We ran DFT (PBEsol) on the (110) surface of Sc3Rh2Al (P4/mmm) (9.1 Å film) and found that its surface energy is 1.62 J/m².